Computed values

polar o-Hf0.5Zr0.5O2 with 3.12% of the cations replaced by Ba and 1.56% of the O sites left vacant as compensation, one Zr16Hf15BaO63 quasi-random supercell as a single-domain (001) film, equibiaxial strain of 0%, Voigt axes set with 1 on the long axis and 3 on the polarization vector counted from the fluorite structure; DFT-r2SCAN (remark: not checked against measurements); elastic constant C44: 88 GPa; elastic constant C55: 81 GPa; elastic constant C66: 115 GPa
polar orthorhombic (Pca21) Hf0.5Zr0.5O2 with Ce on 9.38% of the cation sites, stress-free, one quasi-random Zr15Hf14Ce3O64 cell, single domain, axis 1 the long one and 3 along the polarization as counted from fluorite; DFT (LDA) (remark: not checked against measurements); elastic constant C44: 85 GPa; elastic constant C55: 88 GPa; elastic constant C66: 124 GPa
polar orthorhombic (Pca21) Hf0.5Zr0.5O2 with Y on 12.5% of the cation sites and W on 6.25% of the cation sites, stress-free, one quasi-random Hf13Zr13Y4W2O64 cell, single domain, axis 1 the long one and 3 along the polarization as counted from fluorite; DFT (LDA) (remark: not checked against measurements); elastic constant C44: 84 GPa; elastic constant C55: 83 GPa; elastic constant C66: 118 GPa
Ge-substituted Pca2₁ ZrO2, 9.38% of cation sites, unstressed, one Zr29Ge3O64 special quasi-random structure, single-domain, long axis labelled 1, positive 3 along the polarization relative to the fluorite parent phase; DFT-PBEsol (remark: not checked against measurements); elastic constant C44: 67 GPa; elastic constant C55: 42 GPa; elastic constant C66: 88 GPa
polar orthorhombic (Pca21) HfO2 with Y on 6.25% of the cation sites, compensating vacancies on 1.56% of the O sites and uncompensated vacancies on 1.56% of the O sites, stress-free, one quasi-random Hf30Y2O62 cell, single domain, axis 1 the long one and 3 along the polarization as counted from fluorite; DFT-r2SCAN (remark: not checked against measurements); elastic constant C44: 89 GPa; elastic constant C55: 80 GPa; elastic constant C66: 118 GPa
polar o-HfO2 with 6.25% of the cations replaced by Er and 1.56% of the O sites left vacant as compensation, one Hf30Er2O63 quasi-random supercell as a single-domain (111) film, equibiaxial strain of -2%, Voigt axes set with 1 on the long axis and 3 on the polarization vector counted from the fluorite structure; DFT-PBEsol (remark: not checked against measurements); elastic constant C44: 87 GPa; elastic constant C55: 88 GPa; elastic constant C66: 126 GPa
Ti-substituted Pca2₁ HfO2, 6.25% of cation sites, one Hf30Ti2O64 quasi-random supercell as a single-domain (111) film, equibiaxial strain of +2%, Voigt axes set with 1 on the long axis and 3 on the polarization vector counted from the fluorite structure; r²SCAN+rVV10 (remark: not checked against measurements); elastic constant C44: 88 GPa; elastic constant C55: 61 GPa; elastic constant C66: 115 GPa
polar Pca2₁ HfO2 with cation-site fractions of 12.5% La and 6.25% W, unstressed, one Hf26La4W2O64 special quasi-random structure, single-domain, long axis labelled 1, positive 3 along the polarization relative to the fluorite parent phase; DFT-HSE06 (remark: not checked against measurements); elastic constant C44: 75 GPa; elastic constant C55: 52 GPa; elastic constant C66: 90 GPa